Calculated properties

At the r²SCAN+rVV10 level, the reaction pyridine → C5H4N* + H* (by C-H scission) on clean tungsten (110) surface (1.13 nm² cell) shows a QTAIM charge of the reacting W atom at the transition state of 0.33 e, a QTAIM charge of the reacting C atom at the transition state of -0.01 e and a QTAIM charge of the reacting H atom at the transition state of -0.13 e.